rVV10 predicts that TaGaSeCl₄ [C2, No. 5] (under uniaxial strain of -1% in the [100] direction) (remark: without LO-TO splitting) has a top zone-centre optical mode of 346 cm^-1. r²SCAN+D3(BJ)-ATM gives Ba₂ZnO₂Br₂ [C2/m, No. 12] a minimum optical phonon frequency ω_min at the Γ point (imaginary modes negative) of 63.58 cm^-1, an orientationally averaged electronic relative permittivity ε_r,∞ of 3.555 and a directionally averaged long-wavelength refractive index of 1.885. HSE06 predicts that Zr₂InC [R3m, No. 160] has a DOS within ~0.2 eV of E_F of 0.210 states/eV per atom and a Fermi velocity averaged over the Fermi surface of 6.767 10⁵ m/s. PBEsol predicts that CoCu₈ [I4/mmm, No. 139] has a volume of 11.2 Å^3/atom. HSE06+D3(BJ) gives CaThI4Br2 [C2] a shear modulus (VRH average) of 8.38 GPa, a Hill Young's modulus E_H of 21.62 GPa, a highest Γ-point phonon frequency of the simulation cell of 217.1 cm^-1, a CaThI₆–CaThBr₆ mixing energy (C2/m endmembers as reference) of 9.774 meV per atom and a ν_H of 0.289. r2SCAN predicts that Ga₂S₂Te [I4₁md, No. 109] (+3% axial strain along [100] at fixed cross-section) has a minimum optical phonon frequency ω_min at the Γ point (imaginary modes negative) of 49.93 cm^-1, an orientationally averaged electronic relative permittivity ε_r,∞ of 5.712 and a directionally averaged long-wavelength refractive index of 2.390. LAK predicts that TaCuGa₂ [P4/mmm, No. 123] has a volume of 15.2 Å^3/atom. MACE-MPA-0 (machine-learned potential) gives InGa₂BP₄ [Pm, No. 6] (same cell size and shape as InGa₂BAs₄) a minimum optical phonon frequency ω_min at the Γ point (imaginary modes negative) of 73.12 cm^-1.